First-principles data

Calculations on the initial uptake of tris(tert-butoxy)(hydroxy)silane with no inhibitor on clean ruthenium (0001) versus OH-terminated amorphous SiO2 (4.1 OH/nm²) (P_prec = 10 Pa) with transition-state theory on rev-vdW-DF2//r2SCAN+rVV10 (no better than guessing on published processes) (remark: this method missed its lab check on sticking probabilities; first steps on ideal surfaces, not a film's selectivity; one patch of a glass that a learned potential made; the limits are for a further step that takes 1 s or no time; the slab has a lower form; this approach missed its lab check on selectivity) yield a lower bound on log10 of the ratio of uptake rates, Ru(0001) to SiO2, at 150 °C of 0.0, a lower bound on log10 of the ratio of uptake rates, Ru(0001) to SiO2, at 250 °C of 5.5, a lower bound on log10 of the ratio of uptake rates, Ru(0001) to SiO2, at 350 °C of 5.8, an upper limit of log10(R_Ru(0001)/R_SiO2) for uptake at 150 °C of 5.4, an upper limit of log10(R_Ru(0001)/R_SiO2) for uptake at 250 °C of 7.8 and an upper limit of log10(R_Ru(0001)/R_SiO2) for uptake at 350 °C of 7.7.